Computed values

Fr8Pd4Bi3Sb (space group Imm2); r2SCAN; atomic volume: 45 Å³ per atom
Sn5MgO6 (space group P4mm), (001)-plane biaxial strain: +2%; r²SCAN+D3(BJ); calculated VBM–CBM gap: 0.9 eV
RhRuZrMg (space group P-42m); r2SCAN; DOS near E_F (about ±0.4 eV): 0.485 states/eV per atom; G_VRH: 73.68 GPa; VRH Young's modulus: 191.6 GPa; C11: 272.0 GPa; C12: 110.2 GPa; C13: 101.8 GPa
Ag4TiMg (space group Cmmm), uniaxial strain ε = -0.75% along [100]; EAM (force field) (remark: doubtful: it relaxed to a cell whose proportions differ from the given one's by over 8%); strain energy E_s: 0.182 meV per atom; longitudinal stress in uniaxial tension (+) or compression (−): -0.410 GPa
ordered Mg0.5Zn0.5Pd (space group P4/mmm), 33% unlike-species pairs, P4/mmm ordering; r²SCAN+SOC; calculated VBM–CBM gap: 0.0 eV
PbMnSb2O8 (space group Cmmm), in the MnSnSb2O8 lattice; r2SCAN; magnetization M: 0.4 μ_B/atom
Pd5Ba (space group F-43m); r2SCAN; lowest zone-center optical phonon frequency (negative if imaginary): 27.32 cm^-1
ordered In0.5Al0.5P (space group P3m1); PBEsol; static dielectric constant: 12
Ni4Co3 (space group I4/mmm); PBEsol; atomic volume: 10 Å³ per atom
ordered Sn0.2Ge0.8Se0.8Te0.2 (space group R3m); HSE06; calculated minimum direct band gap: 0.635 eV
MnTa2 (space group I4/mmm); AM05; calculated VBM–CBM gap: 0.0 eV
ZrPd5Ag2 (space group I4/mmm); r2SCAN; formation energy per atom: -0.5 eV/atom
ordered PbZnSe1.75Te0.25 (space group P3m1), in the Cd4Zn4Se7Te lattice; r2SCAN; average nearest-neighbor distance ⟨d_NN⟩: 2.556 Å; Pb-site bond length averaged over the 4 nearest neighbours: 2.819 Å
AgCuIn (space group I4/mmm); PBEsol+D3(BJ); atomic volume: 17 Å³ per atom
YLa3Ba3O9 (space group R3); r2SCAN; calculated minimum direct band gap: 3.445 eV
ZrBaN2 (space group R-3m); RPA@r²SCAN; formation energy per atom: -1.2 eV/atom